DFT results

crystal & symmetry & theory & mass that the first step takes up as Al [%] \\
\hline
Pt1 Tl2 & I4/mcm & r2SCAN & 0.7 \\
CaLa2Bi2 & P4/mbm & r2SCAN & 2.2 \\
Cr1 Si4 V1 & P2 & r2SCAN & 37.6 \\